Simulation summary

DD-RSH-CAM run on Al₃InP₄ (space group P4̄3m), Nb-for-Al substitution, chemically ordered alloy finished: distance between Nb and its nearest neighbor P in the +2 charge state = 2.40 Å, Nb off-site displacement, q = +2 = 0.02 Å, distance between Nb and its nearest neighbor P in the +1 charge state = 2.42 Å, Nb off-site displacement, q = +1 = 0.02 Å, distance between Nb and its nearest neighbor P in the 0 charge state = 2.46 Å, Nb off-site displacement, q = 0 = 0.01 Å